DFT results

ScTl2BiS4 (P2/m), Cl substituting for S (6-fold site), 1 in 16 by r²SCAN → substitution energy E_sub -0.01 eV
Si3CSn2 (Cm), (010) surface, 3.8 Å film by PET-OMAD-S (machine-learned potential) → surface energy σ 0.88 J/m^2
SrAgCuSi2 (I-4m2) by r2SCAN+SOC → D(E) averaged from about 0.4 eV below to about 0.4 eV above E_F 0.308 states/eV per atom
Sn6SiO8 (F-43m), Fe replacing Si (Fe(Si)), 1 in 4 by r²SCAN → unit cell dimension a 10.36 angstrom, average distance from the impurity site to the 4 nearest atoms 1.886 angstrom, volumetric strain based on volume per atom 0.145 %
MgHgSn2P4 (I-4), As replacing P (As(P)), 1 in 16 by r²SCAN → substitution energy E_sub -0.01 eV
MgIn2GeO6 (R3), neutral Mg-site vacancy (V(Mg)), 40-atom cell by HLE17 → total magnetic moment per cell 2 μ_B, largest atomic spin magnetic moment 0.360 μ_B
Ta2Ru (P-3m1), Nb substituting for Ta (next to 5 Ru and 3 Ta), 1 in 24 by HSE → substitution energy E_sub 0.20 eV
Y2Al3Si2 (0 0 1) (C2/m), 6.4 Å film by HSE → work function 3.47 eV